Simulation summary

Q: What does r2SCAN+rVV10 give for the antipolar Pbca phase of HfO2 (film constrained in plane to the (011) net of the polar phase, biaxially strained by -3%, in its own energetically favored orientation) (remark: not checked against measurements)?
A: The ΔE relative to the polar Pca2_1 film is -24.4 meV per formula unit.

Task: estimate the RPA@r2SCAN on r2SCAN+rVV10 geometries result for monoclinic (P21/c) ZrO2 (clamped to the polar phase's (001) plane at -3% biaxial strain, in its own lowest orientation) (remark: not checked against measurements).
Answer: ΔE relative to the polar Pca2_1 film -27.5 meV per formula unit